When N on O's site in amorphous InGaZnO4 of low density (5.24 g/cm³) (at an O site originally bonded to Ga at 1.91 Å, Zn at 1.95 Å, In at 2.17 Å) is calculated with HSE06 (relaxed in HSE06) (remark: a learned potential made the glass; not checked against measurements, and a related check on crystals missed; the RPA puts such levels lower in energy; one site in one model), the (+1/-1) CTL below the CBM is 1.49 eV.

We ran PBEsol ΔSCF on r2SCAN+rVV10 geometries on a surface Si atom (bonded to 4 O, and to S of the adsorbate; 1.5 Å below the adsorbate-free surface's top heavy atom) beside intact adsorbed HexSH on dried non-crystalline SiO2 with strained, surface-exposed Si and free OH at an areal density of 1.4 nm⁻² (θ = 0.69 nm⁻²) (remark: its lab check passed, but had no case like this; one small patch, and a learned potential made the glass; the surface is metastable, as it has a lower form) and found that its BE(Si 2p3/2) relative to E_vac of the surface prior to adsorption (single-line experimental calibration) is 108.95 eV and its EB(Si 2p3/2) − EB(substrate Si 2p3/2) is 0.37 eV.